Computed values

CaLa3Se4 (Cmmm, No. 65), neutral lanthanum-site vacancy (site 2 of 2), supercell of 32 atoms
functional: r²SCAN
mean outward shift of the defect site's first shell of neighbours: -0.002 Å
largest shift of a host atom: 0.065 Å

Pd2Ag5 (P-1, No. 2), neutral silver-site vacancy (next to 8 Ag and 4 Pd), supercell of 28 atoms
functional: r²SCAN
mean outward shift of the defect site's first shell of neighbours: -0.033 Å
largest shift of a host atom: 0.084 Å

SnSi3C2Ge2 (P3m1, No. 156), neutral germanium-site vacancy (site 2 of 2), supercell of 32 atoms
functional: GGA-PBEsol
mean outward shift of the defect site's first shell of neighbours: -0.461 Å
largest shift of a host atom: 0.535 Å

Sn2Pt2S5Se3 (P3m1, No. 156), neutral sulfur-site vacancy (site 1 of 5), supercell of 36 atoms
functional: HSE06+D3
mean outward shift of the defect site's first shell of neighbours: 0.048 Å
largest shift of a host atom: 0.708 Å